crystal	symmetry	theory	result
triclinic CuNbO3F	P-1	DFT (r2SCAN)	magnitude of the Nb quadrupole coupling constant 47.1 MHz; highest-frequency Nb NQR line 7.84 MHz; principal EFG component Vzz at the F site 8.67 ×10²¹ V/m²; EFG asymmetry parameter η at the F site 0.68
LiBaLaS3	Pnma	DFT (r2SCAN)	magnitude of the Ba quadrupole coupling constant 14.7 MHz; highest-frequency Ba NQR line 7.35 MHz; principal EFG component Vzz at the La site -3.01 ×10²¹ V/m²; EFG asymmetry parameter η at the La site 0.12; magnitude of the La quadrupole coupling constant 15.0 MHz; highest-frequency La NQR line 3.21 MHz
hexagonal ordered Hf0.5Ti0.5Sb0.5As0.5	P6_3mc	DFT (r2SCAN)	magnitude of the Ti quadrupole coupling constant 8.44 MHz; highest-frequency Ti NQR line 1.81 MHz; principal EFG component Vzz at the Sb site -4.19 ×10²¹ V/m²; EFG asymmetry parameter η at the Sb site 0.00; magnitude of the Sb quadrupole coupling constant 55.1 MHz; highest-frequency Sb NQR line 16.5 MHz
tetragonal Ba2ScAg3Bi4	P-4m2	r2SCAN+rVV10	magnitude of the Sc quadrupole coupling constant 0.361 MHz; highest-frequency Sc NQR line 0.077 MHz